DFT results

| formula | space group | system | method | E_f [eV/atom] | experiment |
|---|---|---|---|---|---|
| Ca2AlNbO6 | P2_1/c, no. 14 | - | r²SCAN | -3.29 | - |
| ordered LiBa0.5Sr0.5P | P-3m1, no. 164 | - | r²SCAN | -1.13 | - |
| GaVO4 (gallium orthovanadate) | Cmcm, no. 63 | spin polarization neglected | r²SCAN | -2.33 | - |
| BaCr2F7 | Cc | - | r²SCAN | -3.35 | - |
| Zr4Ti5Al3 | P-6m2, no. 187 | - | r²SCAN | -0.23 | - |
| cryolite-type trisodium hexafluoromanganate | - | - | r²SCAN+U+rVV10 | -2.95 | - |
| KBaIr2Ge6 | P4mm | - | r²SCAN | -0.36 | - |
| LaYCoN3 | Imm2, no. 44 | - | r²SCAN | -1.12 | - |
| Ba4AsCl5 | Immm | - | r²SCAN+rVV10 | -2.58 | - |
| La2O3 | R-3m | - | r²SCAN | -3.46 | La2O3 (hexagonal, P-3m1): formation enthalpy = -428.7 kcal/mol (298.15 K) |
| LiCaFeF6 | P312 | - | r²SCAN+U | -3.31 | - |
| CuBS2 | C222, no. 21 | - | GGA-PBEsol | -0.39 | - |
| Li4UZrN4 | P-3m1 | - | r²SCAN | -1.18 | - |
| NiRh3Al3 | R-3, no. 148 | - | r²SCAN | -0.95 | - |
| BaBOF3 | P4_12_12, no. 92 | - | r²SCAN | -3.56 | - |
| BeGeN2 | P-3m1, no. 164 | - | r²SCAN+rVV10 | -0.61 | - |